{"compound": "Rb2AuCl", "space_group": "Cmcm", "system": "uniaxially strained by -2.4% along [010]", "method": "TM", "calculated lowest direct bandgap [eV]": 0.272}
{"compound": "calcium magnesium oxide (CaMgO2)", "space_group": "P4/nmm", "method": "DFT-LDA", "calculated lowest direct bandgap [eV]": 2.931}
{"compound": "Cd2HgZnSe4", "space_group": "Cm", "method": "HSE06 hybrid DFT", "calculated lowest direct bandgap [eV]": 1.098}
{"compound": "Ba2LaTaO6", "space_group": "C2/m", "method": "HSE12", "calculated lowest direct bandgap [eV]": 5.653}
{"compound": "BeCdZnTe2Se", "space_group": "C2", "method": "HSE06 hybrid DFT", "calculated lowest direct bandgap [eV]": 2.135}
{"compound": "Ca2AgAlTe4", "space_group": "I-42m", "method": "HSE06 hybrid DFT", "calculated lowest direct bandgap [eV]": 2.636}
{"compound": "hafnium silicate (HfSiO4)", "space_group": "I4_1/amd", "system": "uniaxially strained by -1% along [110]", "method": "DFT (PBEsol)", "calculated lowest direct bandgap [eV]": 5.750}
{"compound": "hydrogen (H)", "space_group": "I4/mmm", "system": "external pressure of 1 GPa", "method": "HSE06+D3", "remark": "doubtful: two programs disagree under rVV10", "calculated lowest direct bandgap [eV]": 10.78, "experimental value": "H2 (solid, P63/mmc) at ambient pressure: band gap = 15.0 eV (solid molecular hydrogen)"}